Calculated properties

MgZr2Ir2 [I4/mmm] | r²SCAN | ΔE_f: -0.65 eV/atom
Y3Mg5 intermetallic [Cmmm, orthorhombic] | r²SCAN | ΔE_f: -0.09 eV/atom
strontium palladium tin oxide Sr23PdSn4O32 [Cmmm, orthorhombic] | r²SCANh | ΔE_f: -2.68 eV/atom
strontium chromium fluoride SrCrF4 [I4/mcm, tetragonal] | r²SCAN | ΔE_f: -3.50 eV/atom
TmPtGa5 intermetallic [P4/mmm, tetragonal] | r²SCAN | ΔE_f: -0.59 eV/atom
zirconium copper phosphide Zr12Cu12P [F-43m, cubic], spin-restricted | r²SCAN | ΔE_f: -0.20 eV/atom
Ag7Al intermetallic [P4/mmm, tetragonal] | r²SCAN | ΔE_f: -0.01 eV/atom
Ag2ZnGeTe4 [I-42m, tetragonal] | r²SCAN | ΔE_f: -0.19 eV/atom
La5PSe4 [I4/mmm, tetragonal] | r²SCAN+rVV10 | ΔE_f: -2.21 eV/atom
Al2CS [R-3m, rhombohedral] | r²SCAN | ΔE_f: -0.73 eV/atom
Y12Zr12ON18 [P1, triclinic], spin-restricted | r²SCAN | ΔE_f: -1.77 eV/atom
Rb2ZrTe3 [P21/c] | r²SCAN | ΔE_f: -1.23 eV/atom
Ti3SnC [P4/mbm], no spin | r²SCAN | ΔE_f: -0.65 eV/atom
CaTa2O6 [Pmma] | HSE | ΔE_f: -3.06 eV/atom
Zr6PtSn intermetallic [Pm-3, cubic] | r²SCAN | ΔE_f: -0.51 eV/atom
cubic potassium hexafluoromanganate(IV) | r²SCAN+U | ΔE_f: -2.93 eV/atom
Cs2KSbCl6 [Fm-3m, cubic] | r²SCAN+rVV10 | ΔE_f: -1.86 eV/atom
zirconium titanium carbide ZrTi5C3 [C2/m, monoclinic] | r²SCAN | ΔE_f: -0.68 eV/atom
hafnium zinc carbide Hf3Zn3C [Fd-3m, cubic] | r²SCAN | ΔE_f: -0.54 eV/atom
Y3Cu4W8SbO32 [C2, monoclinic] | HSE | ΔE_f: -2.14 eV/atom
Ta2Ni7 intermetallic [C2/m, monoclinic] | r²SCAN | ΔE_f: -0.28 eV/atom
Ho2Co2Ga intermetallic [Immm, orthorhombic] | r²SCAN | ΔE_f: -0.36 eV/atom
CsZnAlF6 [Pnma] | r²SCAN | ΔE_f: -3.34 eV/atom
lithium copper cobalt oxide Li2CuCoO4 [Imma, orthorhombic] | r²SCAN | ΔE_f: -1.51 eV/atom